Simulation summary

## tetragonal intermetallic Mg2ZrCu in I4/mmm
LDA results
density of states within about 0.2 eV of the Fermi level: 0.495 states/eV per atom

## tetragonal InGa3P2Sb2 in P-4m2
r²SCAN results
bulk modulus: 64 GPa

## orthorhombic CsO2Cl in Cmcm
MS1 results
volume: 24.6 Å³ per atom

## orthorhombic intermetallic W2Nb in Cmcm, +2.4% isotropic strain within the (100) plane
PBEsol results
lowest optical phonon at the zone centre (negative if imaginary): 121.2 cm⁻¹

## CdHgSe2 in P4/mmm
HSE03 results
remark: doubtful
energy of mixing from CdSe and HgSe in the Fm-3m structure: 2.450 meV/atom

## antiperovskite Mg3NBi
TM results
hole mass (harmonic mean over directions): 0.126 m_e

## orthorhombic GaAl4PAs4 in Imm2, 1.5 GPa
PET-MAD-S 1.6 (machine-learned potential) results
volume: 21.9 Å³ per atom

## trigonal Mg2HgZnS4 (magnesium mercury zinc sulfide) in P3m1
PBEsol results
mean electron effective mass: 0.17 electron masses

## orthorhombic Ga3BP3Bi in Amm2
HSE06 results
calculated smallest direct gap: 1.077 eV

## monoclinic intermetallic Sr2AgAuBi2 in Cm
r²SCAN results
formation energy: -0.78 eV per atom

## monoclinic Ag2CdGeSeSTe2 in Cm
r²SCAN results
remark: doubtful: the gap is so narrow that the bands may be crossed or inverted
calculated band gap: 0.06 eV

## Eu4SeTe3 in R-3m
r²SCAN results
lowest optical phonon at the zone centre (negative if imaginary): 48.28 cm⁻¹